InGaAl2P4 (I-42m), Ge substituting for Al, 1 in 16 by PET-MAD-S 1.6 (machine-learned potential) → substitution energy 1.48 eV
K2UO4 (I4/mmm), Np substituting for U, 1 in 5 by HSE → calculated gap between filled and empty levels 3.752 eV, net spin moment of the cell 1 μB, largest spin moment on one atom 1.209 μB
tetragonal Cu2MnGaSe4 (I-42m) by LDA → density of states within about 0.4 eV of the Fermi level 0.372 states/eV per atom, spin polarisation near the Fermi level 62.05 %, largest spin moment on one atom 3.793 μB
hexagonal Zr3PtCu2Al3(10-10) surface (P-62m), 17.0 Å slab by HSE → density of states within about 0.2 eV of the Fermi level 0.365 states/eV per atom
monoclinic Ti2CoIn (C2/m) by r²SCAN → density of states within about 0.2 eV of the Fermi level 0.812 states/eV per atom
Ti2Rh3Cu, film with its surfaces parallel to the (10-10) planes, parent-cubic {211} orientation, thickness of about 7 Å, with replacement of the outermost copper by silver by HSE → work function 4.00 eV
cubic zinc monoselenide, Ca substituting for Zn (Ca_Zn), 1 of 16 replaced by r²SCAN → lattice constant a 5.720 Å, mean distance from the doped site to its 4 nearest neighbours 2.756 Å, change in volume per atom 2.929 %
hexagonal Pt3In2 (P63/mmc), Y substituting for Pt (Y_Pt), 1 of 24 replaced by r2SCAN+SOC → density of states within about 0.4 eV of the Fermi level 0.287 states/eV per atom
rhombohedral Ti2Pd2Sn(0001) surface (R-3m), 9.5 Å slab by GGA-PBEsol → density of states within about 0.2 eV of the Fermi level 0.809 states/eV per atom, largest spin moment on one atom 0.000 μB
monoclinic La2C2N4O (C2/c), Sr substituting for La (Sr_La), 1 of 8 replaced by HSE → substitution energy 3.83 eV
NiCo2Ge2 (P-6m2), (11-20) surface, 5.8 Å film by GGA-PBEsol (remark: not the ground state) → surface energy 1.64 J/m2
monoclinic Li5AuO4 (C2/m), P substituting for O (P_O), 1 of 16 replaced by optB88-vdW (remark: doubtful: it includes the strain energy of another functional's geometry) → substitution energy 5.53 eV
orthorhombic Ni2AuGa(100) surface (Pmma), 8.9 Å slab by HSE (remark: doubtful: it includes the strain energy of another functional's geometry) → surface energy 1.58 J/m2
monoclinic PdSiSe3 (C2/m) by mTASK → mean electron mass 0.53 m_e
orthorhombic Mo2VReTe8 (Pmm2), Br substituting for Te (Br_Te) (next to 2 Mo and 1 Re), doped with 12.5% bromine by HSE (remark: doubtful) → net spin moment of the cell 0.332 μB, largest spin moment on one atom 1.631 μB
trigonal La6RhSn2 (P31m), neutral Rh self-interstitial (Rh_i), 27-atom cell, μ_i = μ_i(pure element) by HSE (remark: doubtful: it includes the strain energy of another functional's geometry) → defect formation energy -2.04 eV
monoclinic InGa2Al2B3P8 (P2) by r²SCAN → density 3.517 g/cm³, mean distance to the nearest neighbour 2.147 Å, lattice constant a 5.116 Å, lattice constant b 10.61 Å, lattice constant c 5.119 Å, β of the conventional cell 90.02 °
cubic ZrCu2In(110) surface (Fm-3m), 4.5 Å slab by vdW-DF-cx → density of states within about 0.2 eV of the Fermi level 0.711 states/eV per atom
rhombohedral LaYS2(11-20) surface (R-3m), 7.9 Å slab by BLYP → density of states within about 0.2 eV of the Fermi level 0.675 states/eV per atom
cubic ScPdNiGa(110) surface (F-43m), 6.5 Å slab by r²SCAN → mean distance to the nearest neighbour 2.568 Å, distance between the film's outermost nuclei 4.595 Å, shortest distance between two atoms 2.462 Å
monoclinic Sr2AlGaP4O16 (C2/m) by GGA-PBEsol → density of states within about 0.4 eV of the Fermi level 0.613 states/eV per atom, energy of mixing from SrGaP2O8 and SrAlP2O8 in the C2/m structure 1.424 meV/atom
orthorhombic LaZn2In (Pmma), Cd substituting for In (Cd_In), 1 of 8 replaced by BEEF-vdW → density of states within about 0.4 eV of the Fermi level 0.527 states/eV per atom
triclinic KAgReBr5Cl (P1) by r²SCAN → mean distance from Br to its nearest neighbour 2.526 Å
tetragonal Mg2PdBi (P4/mmm) by MS-B86bl → density of states within about 0.4 eV of the Fermi level 0.351 states/eV per atom
Hf2Zr4S3 (P-1) by r²SCAN → density of states within about 0.4 eV of the Fermi level 0.369 states/eV per atom, shear modulus (Hill average) 57.96 GPa, Young's modulus (Hill average) 151.6 GPa, energy of mixing from Zr2S and Hf2S in the P-3m1 structure 2.110 meV/atom, Poisson's ratio (Hill average) 0.308, longitudinal speed of sound in a polycrystal 5.255 km/s
trigonal Zr2Ni3CuGa2 (P3m1) by r²SCAN → density of states within about 0.2 eV of the Fermi level 0.422 states/eV per atom
Mg2Pt (I4/mcm), Tl substituting for Mg, 1 in 16 by r2SCAN+SOC (remark: doubtful: it includes the strain energy of another functional's geometry) → substitution energy 0.92 eV
monoclinic RbHgBr3(001) surface (C2/m), 20.4 Å slab by N12-SX → ionization energy 6.85 eV
tetragonal V2Se (P4/nmm) by r2SCAN+rVV10 → density of states within about 0.4 eV of the Fermi level 0.752 states/eV per atom
hexagonal LaPt6Ga4 (P-6m2), neutral La on the Ga site (La_Ga) (9-fold site), 33-atom cell, μ_i = μ_i(pure element) by r2SCAN+SOC (remark: doubtful: it includes the strain energy of another functional's geometry) → defect formation energy 1.35 eV
tetragonal Mg3Ge2(100) surface (P43212), 8.0 Å slab by LDA → work function 3.93 eV
orthorhombic CsKAgSb(110) surface (Ama2), 10.2 Å slab by r²SCAN → surface energy 0.40 J/m2